Calculated properties

Formula, Space group, Case, Functional, Remark, Result
pristine C54 TiSi2(001), -, "surface Si atom (bonded to H, Si and 4 Ti, and to Al of the adsorbate; 0.1 Å above the adsorbate-free surface's top heavy atom) beside reacted AlHMe2 (split into C2H6Al (on Si and Ti) and H (on Si and Ti)), coverage 0.64 per nm²", r2SCAN on r2SCAN+rVV10 geometries, "the thin slab distorts; the surface is metastable, as it has a lower form; other products may be lower", "Bader charge of Si (ground state) -0.44 e; Bader charge of Si (with the core hole, counting its charge) -0.99 e"
cubic yttrium oxide, Ia-3, "complex formed by silicon on the yttrium site and fluorine on the oxygen site, charge -2, on the Y site with 6 O at 2.25 to 2.33 Å, atom: Si with 2 O at 1.77 to 1.79 Å, part of the defect", DFT-r2SCAN, -, Bader charge of Si (ground state) 0.54 e
bare β-Si3N4(0001), -, "surface Si atom (bonded to 4 N; 0.5 Å below the adsorbate-free surface's top heavy atom) beside reacted CHF3 (split into CHF (on N) and 2 × F (on Si)), coverage 0.67 per nm²", r2SCAN on r2SCAN+rVV10 geometries, "the surface is metastable, as it has a lower form; other products may be lower; less sure, as electrons probably drifted into a level that the hole pulls down", "Bader charge of Si (with the core hole, counting its charge) 2.45 e"
"clean NiSi(010) (Pnma setting, b the shortest axis)", -, "surface Si atom (bonded to 4 Ni and Si, and to C and Ni of the adsorbate; level with the adsorbate-free surface's top heavy atom) beside intact adsorbed Ni(CO)4, coverage 0.89 per nm²", r2SCAN on r2SCAN+rVV10 geometries, "the thin slab distorts; the surface is metastable, as it has a lower form; partly dissociated, with a bond stretched by over 18%; at best metastable, as a reacted form is lower", "Bader charge of Si (ground state) 0.64 e; Bader charge of Si (with the core hole, counting its charge) -0.16 e"
Ru(0001) with one hcp-bound O atom per four top-layer Ru atoms (2×2 periodicity), -, "Si atom (in C4H11NSi; bonded to H and N, and to O and Ru of the surface) of reacted SiH3(NEt2) (split into C4H11NSi (on O and Ru) and 2 × H (on Ru)), coverage 0.99 per nm²", r2SCAN on r2SCAN+rVV10 geometries, other products may be lower, "Bader charge of Si (ground state) 2.48 e; Bader charge of Si (with the core hole, counting its charge) 1.87 e; adsorbate's gain of Bader electrons with the core hole (which overstates the charge transfer) 1.18"
bare Pt(111), -, "Si atom (in Cl2Si; bonded to 2 Cl, and to 3 Pt of the surface) of reacted Si2Cl6 (split into Cl3Si (on Pt), Cl2Si (on Pt) and Cl (on Pt)), coverage 0.94 per nm²", r2SCAN on r2SCAN+rVV10 geometries, other products may be lower, "Bader charge of Si (ground state) 2.38 e; Bader charge of Si (with the core hole, counting its charge) 1.30 e; adsorbate's gain of Bader electrons with the core hole (which overstates the charge transfer) 1.66"
a-HfO2 and a-SiO2 between two TiN(001) electrodes (+1.7 O/nm²), -, Si atom (bonded to 3 O at 1.61 to 1.66 Å and 1 Si at 2.41 Å; 1.4 Å from the defect's centre; 5.3 Å into the amorphous SiO2 from the electrode's outer plane) at an O vacancy (4.1 Å into the amorphous SiO2 from the electrode's outer plane) in a stack, DFT-r2SCAN, "one small model of the interface; the stack has a lower, rebuilt form", Bader charge of Si (ground state) 2.47 e; gain of electrons on the atom with a core hole (in the bands within about 1 eV of the Fermi level) 0.16